DFT results

[r2SCAN] Cu1 Ga1 Rh1 Ti1 [F-43m]: mean atomic volume = 13.8 Å3/atom